Calculated properties

InGaZnO4 (amorphous, quench rate = 3 K/ps), O atom (bonded to 1 In, 2 Ga and 1 Zn at 1.95 to 2.24 Å), quenched, defect-free, sample ID 3 by r2SCAN with semicore states (remark: such values missed their lab check; a learned potential made the glass) => nuclear quadrupole coupling constant C_Q of ¹⁷O -2.53 MHz
amorphous Ga-Zn oxide (Ga:Zn = 1:1), O atom (bonded to 2 Ga and 1 Zn at 1.82 to 1.96 Å), defect-free, quenched sample 2 by LAK on r2SCAN geometries (remark: such values missed their lab check; a learned potential made the glass) => nuclear quadrupole coupling constant C_Q of ¹⁷O 4.62 MHz
amorphous mixed oxide of indium, gallium and zinc in the atomic proportions 10:1:1, O atom (bonded to 3 In at 2.14 to 2.20 Å), quenched, defect-free, sample ID 1 by r2SCAN (remark: such values missed their lab check; a learned potential made the glass; the sign means little, as η is near 1) => nuclear quadrupole coupling constant C_Q of ¹⁷O -1.98 MHz, electric field gradient asymmetry parameter 1
amorphous mixed oxide of indium, gallium and zinc in the atomic proportions 5:1:3, O atom (neighbours Zn at 2.11 Å (which has 4 O), In at 2.12 Å (5 O), Zn at 2.20 Å (5 O), In at 2.32 Å (5 O); 2.54 Å from the defect) at an O vacancy (charge +2; the missing O was bonded to 3 In; nearest metals In at 2.3 Å, In at 2.6 Å, In at 2.6 Å, Zn at 2.9 Å and In at 2.9 Å) by HSE06 on r2SCAN geometries (remark: such values missed their lab check; a learned potential made the glass) => nuclear quadrupole coupling constant C_Q of ¹⁷O -1.94 MHz, electric field gradient asymmetry parameter 0.14